r2SCAN meta-GGA gives Mg₃Se₂Te₃Zn₂ (Imm2, no. 44) an electron effective mass of 0.19 m₀.
GGA-PBEsol gives ILa₃O₄ (P4/mmm, no. 123) an electron effective mass of 2.58 m₀.
When ClTl (Pm-3m) is measured, the electron mass is 0.56 m_e (polaron mass, cyclotron resonance). WC gives rock salt ClTl an electron effective mass of 0.32 m₀.
GGA-PBEsol gives Hg₂Mg₂SSe₃ (Pm, no. 6) an electron effective mass of 0.09 m₀.
SOGGA predicts that O₅Ra₄Sr (I4/m, no. 87) (remark: doubtful) has an electron effective mass of 0.51 m₀.
rVV10 gives Cl₆PtSe₂ (P1̄, no. 2) an electron effective mass of 0.59 m₀.
AM05 predicts that CsCuSe (Cmcm, no. 63) (remark: doubtful: it relaxed to a cell whose proportions differ from the given one's by over 8%) has an electron effective mass of 0.45 m₀.
mBJ predicts that Cd₂MgSe₈Zn₅ (P3m1, no. 156) has an electron effective mass of 0.20 m₀.
GGA-PBEsol gives Cd₈SeTe₇ (P4̄m2, no. 115) an electron effective mass of 0.05 m₀.
GGA-PBEsol gives CaKSb (P4/nmm, no. 129) an electron effective mass of 0.65 m₀.
LAK gives Br₆PoRb₂ (I4/m, no. 87) an electron effective mass of 0.58 m₀.
r²SCAN+rVV10 predicts that ScInZn2Rh2O8 (C2/m) has an electron effective mass of 0.54 m₀.
r2SCAN meta-GGA gives Cs₂Te₅ (C2/m, no. 12) an electron effective mass of 0.33 m₀.
r2SCAN meta-GGA predicts that Cs2Li4BiSb (Pmm2) has an electron effective mass of 0.22 m₀.
r2SCAN meta-GGA predicts that MgAu2SiSSe3 (Cm) has an electron effective mass of 0.24 m₀.
GGA-PBEsol gives BeCd₂Te₄Zn (R3m, no. 160) an electron effective mass of 0.10 m₀.
HSE06 hybrid DFT predicts that Cd₅S₃SeTe (Imm2, no. 44) has an electron effective mass of 0.14 m₀.
r2SCAN meta-GGA gives Ca₂CrMoO₈ (I4̄m2, no. 119) an electron effective mass of 2.08 m₀.
r2SCAN meta-GGA gives Cd₂Mg₃S₆Zn (Cm, no. 8) an electron effective mass of 0.22 m₀.
r2SCAN meta-GGA gives I₄InLiNa₂ (I4/mmm, no. 139) an electron effective mass of 0.26 m₀.
DFT-LDA predicts that K2PtSeS (C2/c) has an electron effective mass of 0.54 m₀.
r2SCAN meta-GGA predicts that Ag₃Ga₂InS₆ (C2/m, no. 12) has an electron effective mass of 0.19 m₀.
r2SCAN meta-GGA gives B₃InN₄ (P4̄3m, no. 215) an electron effective mass of 0.82 m₀.
DFT-LDA gives CsLiS (P6̄m2, no. 187) an electron effective mass of 0.32 m₀.